Computed values

With HSE06 (relaxed in HSE06) + transition-state theory with r2SCAN prefactors, we obtain for oxygen vacancy in amorphous InGaZnO4 (cooling rate 3 K/ps) (168-atom supercell, sample 2) (remark: a learned potential made the glass; not checked against measurements; corrected for the glass's own relaxation) an effective activation energy of defect diffusion, charge state +2, 100 to 400 °C of 1.55 eV and an Arrhenius pre-exponential of the diffusivity as log10(D_0 in cm²/s), q = +2, T = 100–400 °C of 0.6.